{"formula": "rhombohedral Al2InScO6", "sg": "R3, #146", "xc": "SevenNet-0 (machine-learned potential)", "atomic volume [Å3/atom]": 10.3}
{"formula": "rhombohedral GaInPAs", "sg": "R3m, #160", "xc": "DFT (LDA)", "atomic volume [Å3/atom]": 23.5}